DFT results

Within DFT (r2SCAN), AuSbO3 (C2/m) (at 600 K) is found to have a frequency at 50% cumulative lattice thermal conductivity for 100 nm grains of 89 1/cm and a frequency at 90% cumulative lattice thermal conductivity for 100 nm grains of 226 1/cm.
BiVO(PO₄) (P-1) (for T = 300 K) was studied in r2SCAN+U, where its frequency at 50% cumulative lattice thermal conductivity for 100 nm grains equals 56 1/cm and its frequency at 90% cumulative lattice thermal conductivity for 100 nm grains equals 214 1/cm.